crystal  space group  case  theory  result
trigonal AgSbSeTe  P3m1  +2% biaxial strain parallel to (0001), zero out-of-plane strain  DFT (PBE)  elastic strain energy 7.368 meV per atom; mean in-plane normal stress in the tension-positive convention 2.116 GPa
trigonal ordered AlP0.5As0.5  P3m1  -  DFT (PBEsol)  V/N 21.6 Å3/atom
trigonal Pb5C3Ge2  P3m1  -  DFT (PBE)  heat of formation 1.06 eV/atom
trigonal Co3Ti2Si4  P-3m1  -  MACE-MPA-0 (machine-learned potential)  V/N 14.0 Å3/atom